Calculated properties

When an O vacancy with added 2 H near the interface of amorphous Al2O3 on ZnO(11-20) (0.5 Å into the amorphous Al2O3 from interface 1) is calculated with HSE (remark: one site in one model; shallow levels aren't counted; the passivant doesn't stay bonded at the defect), the equilibrium trap charge state with the Fermi level at E_v of ZnO is 4 e and the favored charge state under n-type-limit conditions, E_F = E_C of ZnO is 2 e.